Calculated properties

When monoclinic Ag2SiS3 in Cc, monoclinic (at 6 GPa) is calculated with DFT-PBEsol, the ⟨ε_∞⟩ is 7.917 and the isotropically averaged refractive index n(λ → ∞) is 2.814.

When tetragonal HfSr2S4 in I4/mmm, tetragonal (at the lattice parameters of Ba2HfS4) is calculated with DFT-PBEsol (remark: doubtful), the ⟨ε_∞⟩ is 7.114 and the isotropically averaged refractive index n(λ → ∞) is 2.667.